r2SCAN run on amorphous multicomponent oxide with In, Ga and Zn cations in a mole ratio of 1:4:1, hydroxyl's O at an O vacancy holding two H (charge +2) (remark: such values missed their lab check; a learned potential made the glass; some sites aren't minima in HSE06; some sites include a lasting rearrangement of the glass) finished: mean abs(C_Q) of ¹⁷O over 9 sites = 5.34 MHz, 9-site minimum of the magnitude of C_Q = eQV_zz/h for O-17 = 3.94 MHz, greatest magnitude of C_Q = e²qQ/h for ¹⁷O among 9 sites = 7.05 MHz, site-to-site variation in the absolute ¹⁷O quadrupole coupling constant C_Q (1σ, 9 sites) = 1.06 MHz
r2SCAN+rVV10//rev-vdW-DF2 run on reaction Ir(hfac)(CO)2* → Ir(CO)2* + hfac* on Ir(111) precovered with 11.2 Al per nm², 1.61 nm² cell, hfac: hexafluoroacetylacetonate (remark: the same calculation in rev-vdW-DF2 missed its lab check on clean surfaces' barriers; the surface itself rearranges; it may split as it lands; the search may have missed a lower arrangement of the layer; the saddle is mainly another motion than the bond's breaking; further bonds break past the saddle) finished: reaction barrier measured from the adsorbed reactant = 0.20 eV